Calculated properties

crystal; space group; case; method; remark; surface energy per unit area [J/m²]
(011)-oriented Sr2Rh4PtB4 surface; #69; -; r2SCAN; -; 1.7
(001)-oriented La2Hf2O5S2 surface; #139; -; r2SCAN; -; 0.4
CuIn5Te8; C2; (021) surface; r2SCAN+rVV10; may be polar; 0.5
(112)-oriented AgRuO4 surface; #88; -; r2SCAN; -; 0.3
(10-14)-oriented Bi4MgTe7 surface; #164; -; r2SCAN+rVV10; -; 0.5
(001)-oriented Cs2BeO2 surface; #14; -; r2SCAN; -; 0.2
(041)-oriented CaBi2 surface; #63; -; r2SCAN; -; 0.5
(11-20)-oriented Li3MgZn surface; #160; -; r2SCAN; perhaps lowered by a distortion; 0.7
(101)-oriented HfTi5N5 surface; #12; -; r2SCAN; -; 1.7
(100)-oriented Fe8Ga surface; #139; -; r2SCAN; -; 2.2
(010)-oriented Ti3GaC surface; #63; -; r2SCAN; -; 2.2
(10-11)-oriented scandium tellurate surface; #150; -; r2SCAN; may be polar; 1.4